HSE06 (relaxed in HSE06) gives F on O's site in amorphous In-Ga-Zn oxide (In:Ga:Zn = 2:1:3) (at an O site originally bonded to Zn at 1.85 Å, Zn at 2.10 Å, In at 2.15 Å, Fermi level at the conduction band minimum, against ½F2 and ½O2) (remark: a learned potential made the glass; not checked against measurements; one site in one model) a formation energy (charge +1) of -1.91 eV.
transition-state theory on CCSD(T)//PBE0-D3(BJ) predicts that the gas-phase reaction Zn(OtBu)2 + H2O → Zn(OH)(OtBu) + tBuOH (remark: not checked against measurements; the saddle lies below the separated products; the reactants first form a complex; the barrier from the reactants' complex may be much higher) has a log10 of the rate per molecule in s⁻¹ under 100 Pa of the co-reactant (200 °C) of 4.5, a log10 of the rate per molecule in s⁻¹ under 100 Pa of the co-reactant (300 °C) of 4.0 and a log10 of the rate per molecule in s⁻¹ under 100 Pa of the co-reactant (400 °C) of 3.7.
HSE06 predicts that Re on Ga's site in beta-Ga2O3 (C2/m) (in its lowest form at each charge) (remark: the supercell may bias an open shell's anisotropy; not checked against measurements) has a slope of the formation energy with tensile biaxial strain in the (001) plane (charge +2, Fermi level at the valence band top) of -61 meV/% and a slope of the formation energy with tensile strain under uniaxial stress along [100] (charge +2, Fermi level at the valence band top) of 12 meV/%.
ωB97X-D3(BJ) gives the transition state of the gas-phase reaction Hf(CH3O)(MeCp)2(CH3) + cyclo[OSiH2OSiH2] → Hf(OSiH2OSiH2CH3)(CH3O)(MeCp)2 (singlet path; second reactant: a molecular model of a siloxane ring of two Si; surface modeled: silica) a Hf-C distance (breaking bond) of 2.34 Å, a Hf-C Mayer bond order (breaking bond) of 0.88, a Si-O distance (breaking bond) of 1.70 Å, a Si-O Mayer bond order (breaking bond) of 0.88, a Hf-O distance (forming bond) of 2.46 Å and a Hf-O Mayer bond order (forming bond) of 0.17.
LDA predicts that polar orthorhombic (Pca21) Hf0.5Zr0.5O2 with uncompensated vacancies on 1.56% of the O sites ((001) film at -2% biaxial strain, one quasi-random Hf16Zr16O63 cell, single domain, axis 1 the long one and 3 along the polarization as counted from fluorite) (remark: not checked against measurements) has a piezoelectric constant d33,f of a clamped film (along its normal) of -3.11 pm/V.
B2GP-PLYP-D3(BJ)//ωB97X-D3(BJ) gives gaseous IrCp (name: (cyclopentadienyl)iridium) (remark: not checked against measurements) a vertical ionization energy of 6.50 eV, an adiabatic ionization energy of 6.35 eV, a vertical electron affinity of 1.05 eV, an adiabatic electron affinity of 1.13 eV and an anion vertical detachment energy of 1.25 eV.
optB88-vdW//r2SCAN+rVV10 predicts that RuO4 adsorbed on a full inhibitor layer of butanoic acid (bound by nPrCOOH + OH* → C4H7O2* + H2O; 0.7 per nm²) on SiOCH, modeled as methylated amorphous SiO2 with 2.8 Si-CH3 and 1.4 OH per nm² (slab cell with a surface area of 1.45 nm²) (remark: not checked against measurements; one patch of a glass that a learned potential made; the slab may have a lower form) has a molecular adsorption energy (negative if bound) of -0.45 eV.
PBEsol on HSE06 geometries predicts that As on O's site in alpha-Al2O3 (R-3c) (charge 0, spin 1/2, about C2 symmetry, nucleus: As with 4 Al at 2.15 to 2.28 Å, part of the defect and with the most spin) (remark: the isotropic part lacks core polarization; in a test radical the isotropic part was over 25% off the all-electron value) has an isotropic ⁷⁵As hyperfine coupling a of 5.93 MHz and an axial ⁷⁵As hyperfine coupling b (A∥ = a + 2b) of 246 MHz.
r2SCAN ΔSCF on r2SCAN+rVV10 geometries gives a C atom (bonded to 2 H, C and Ru; one of 2 alike) of intact adsorbed tricarbonyl(2,3-dimethylbutadiene)ruthenium on Ru(0001)-(2×2) with 0.25 ML of O in hcp sites (at a coverage of 0.99/nm²) (remark: its lab check passed, but had no case like this; at best metastable, as a reacted form is lower) a core-level C 1s binding energy (from the Fermi level, calibrated to one measured line) of 283.67 eV.
rev-vdW-DF2 gives SiMe3(NMe2) adsorbed on TiN(111), with a full layer of O in the places of the next N (intact molecule, surface coverage 1.08 nm^-2) (remark: an idealized termination; a bond of the surface opens) a shortest bond from adsorbate N to surface Ti of 2.13 Å.
a mean-field microkinetic model on optB88-vdW//rev-vdW-DF2 (worse than guessing on published processes) gives thermal (plasma-free) ALD of Mo on Mo(111), MoO2Cl2 + CH3OH chemistry (doses: 10 Pa for 2 s then 100 Pa for 10 s, with 5 s purges) (remark: this model missed its lab check; no growth of Mo; that may be false, as this functional puts deposition too far uphill) a net Mo growth per cycle (200 °C) of 0.00 atoms/nm².
r2SCAN molecular dynamics predicts that one impact of a neutral 5 eV Cl atom on fluorinated (-111) facet of m-HfO2 carrying 18.3 F per nm² (incident along the normal, on a line that passes 1.14 Å from F 1.0 Å above the top and 1.30 Å from Hf 0.5 Å below the top, slab at 0 K) (remark: one trajectory, not a mean) has a greatest depth of the Cl (below the host's highest atom, negative above it) of -1.28 Å, a closest approach of the projectile to any F atom of 1.88 Å, a closest approach of the projectile to any Hf atom of 2.28 Å and a closest approach of the projectile to any O atom of 2.21 Å.